Calculations on Si: silicon with 1 B and 1 H added, and 3 Si removed, structure 32a53a with PBEsol yield an energy relative to the starting structure of -1.45 eV.